First-principles data

| formula | space group | theory | nearest neighbours (Nb–Ru) [Å] | nearest neighbours (Sc–Ru) [Å] |
|---|---|---|---|---|
| ScNbRu2 | Pmma | r2SCAN | 2.63 | 2.77 |